Crystal & System & Functional & Remark & Total in-plane IR intensity per cell (both components added) [km/mol] \\
\hline
Q³ α-cristobalite SiO$_{2}$(101) surface (4.9 SiOH nm⁻²) & band of the O-H stretch of weakly hydrogen-bonded OH bonded to Si (the lower in wavenumber of 2 such; 2 modes per cell) at the reacting site before the step O-H* + HfBr4 → O-HfBr3* + HBr, computational cell 1.6 nm² in area & DFT (PBEsol) & not checked against measurements; rough, from few k-points & 1100 \\